Calculated properties

Crystal	Space group	System	Method	Remark	Result
SrCa$_8$Sb$_6$	R$\bar{3}$	hole-type charge carriers	HSE06+SOC	-	thermopower at 300 K for a doping level of 1e+18 cm⁻³ 420 μV K⁻¹; thermopower at 300 K for a doping level of 1e+19 cm⁻³ 229 μV K⁻¹; thermopower at 300 K for a doping level of 1e+20 cm⁻³ 79 μV K⁻¹; thermopower at 300 K for a doping level of 1e+21 cm⁻³ 21 μV K⁻¹
LaAg$_2$BiS$_4$	P2/m	hole-type charge carriers	HSE06+SOC	-	thermopower at 300 K for a doping level of 1e+18 cm⁻³ 441 μV K⁻¹; thermopower at 300 K for a doping level of 1e+19 cm⁻³ 262 μV K⁻¹; thermopower at 300 K for a doping level of 1e+20 cm⁻³ 152 μV K⁻¹; thermopower at 300 K for a doping level of 1e+21 cm⁻³ 39 μV K⁻¹
Ba3SrSi8O8N8	P1	electrons	HSE06+SOC	-	thermopower at 300 K for a doping level of 1e+18 cm⁻³ -521 μV K⁻¹; thermopower at 300 K for a doping level of 1e+19 cm⁻³ -322 μV K⁻¹; thermopower at 300 K for a doping level of 1e+20 cm⁻³ -128 μV K⁻¹; thermopower at 300 K for a doping level of 1e+21 cm⁻³ -16 μV K⁻¹
ordered BeGe$_{0.5}$Si$_{0.5}$As$_2$	I$\bar{4}$	hole-type charge carriers	HSE06+SOC	-	thermopower at 300 K for a doping level of 1e+18 cm⁻³ 432 μV K⁻¹; thermopower at 300 K for a doping level of 1e+19 cm⁻³ 246 μV K⁻¹; thermopower at 300 K for a doping level of 1e+20 cm⁻³ 101 μV K⁻¹; thermopower at 300 K for a doping level of 1e+21 cm⁻³ 35 μV K⁻¹
Mg2CdO3	P-3m1	electrons	r²SCAN+SOC	-	thermopower at 300 K for a doping level of 1e+18 cm⁻³ -350 μV K⁻¹; thermopower at 300 K for a doping level of 1e+19 cm⁻³ -166 μV K⁻¹; thermopower at 300 K for a doping level of 1e+20 cm⁻³ -47 μV K⁻¹
cubic GaAs	-	hole-type charge carriers	HSE06+SOC	-	thermopower at 300 K for a doping level of 1e+18 cm⁻³ 431 μV K⁻¹; thermopower at 300 K for a doping level of 1e+19 cm⁻³ 240 μV K⁻¹; thermopower at 300 K for a doping level of 1e+20 cm⁻³ 95 μV K⁻¹; thermopower at 300 K for a doping level of 1e+21 cm⁻³ 37 μV K⁻¹
triclinic CaSi$_2$O$_5$	-	hole-type charge carriers	r²SCAN+SOC	-	thermopower at 300 K for a doping level of 1e+18 cm⁻³ 680 μV K⁻¹; thermopower at 300 K for a doping level of 1e+19 cm⁻³ 482 μV K⁻¹; thermopower at 300 K for a doping level of 1e+20 cm⁻³ 286 μV K⁻¹; thermopower at 300 K for a doping level of 1e+21 cm⁻³ 100 μV K⁻¹
LaSbF$_8$	P2$_1$/m	hole-type charge carriers	r²SCAN+SOC	The holes are so heavy that they may hop rather than move in bands, which the calculation assumes	thermopower at 300 K for a doping level of 1e+18 cm⁻³ 802 μV K⁻¹; thermopower at 300 K for a doping level of 1e+19 cm⁻³ 604 μV K⁻¹; thermopower at 300 K for a doping level of 1e+20 cm⁻³ 406 μV K⁻¹; thermopower at 300 K for a doping level of 1e+21 cm⁻³ 205 μV K⁻¹
BaCa$_6$V$_4$O$_{17}$	R$\bar{3}$m	electron carriers	HSE06+SOC	The electrons are so heavy that they may hop rather than move in bands, which the calculation assumes	thermopower at 300 K for a doping level of 1e+18 cm⁻³ -817 μV K⁻¹; thermopower at 300 K for a doping level of 1e+19 cm⁻³ -618 μV K⁻¹; thermopower at 300 K for a doping level of 1e+20 cm⁻³ -419 μV K⁻¹; thermopower at 300 K for a doping level of 1e+21 cm⁻³ -217 μV K⁻¹
BaCaGeO$_4$	P2$_1$/m	electron carriers	r²SCAN+SOC	-	thermopower at 300 K for a doping level of 1e+18 cm⁻³ -396 μV K⁻¹; thermopower at 300 K for a doping level of 1e+19 cm⁻³ -207 μV K⁻¹; thermopower at 300 K for a doping level of 1e+20 cm⁻³ -66 μV K⁻¹
Lu$_3$TaO$_7$	P$\bar{1}$	electron carriers	r²SCAN+SOC	-	thermopower at 300 K for a doping level of 1e+18 cm⁻³ -654 μV K⁻¹; thermopower at 300 K for a doping level of 1e+19 cm⁻³ -455 μV K⁻¹; thermopower at 300 K for a doping level of 1e+20 cm⁻³ -258 μV K⁻¹; thermopower at 300 K for a doping level of 1e+21 cm⁻³ -78 μV K⁻¹
AgGaAl$_4$S$_8$	P$\bar{4}$2m	hole-type charge carriers	HSE06+SOC	-	thermopower at 300 K for a doping level of 1e+18 cm⁻³ 650 μV K⁻¹; thermopower at 300 K for a doping level of 1e+19 cm⁻³ 452 μV K⁻¹; thermopower at 300 K for a doping level of 1e+20 cm⁻³ 254 μV K⁻¹; thermopower at 300 K for a doping level of 1e+21 cm⁻³ 71 μV K⁻¹